r²SCAN+rVV10 predicts that rock salt-type Al0.67Sc0.33N:Y (16.7% of cations) (stress-free, one quasi-random Al24Sc16Y8N48 cell) (remark: not checked against measurements) has a lattice constant a of 4.383 Å.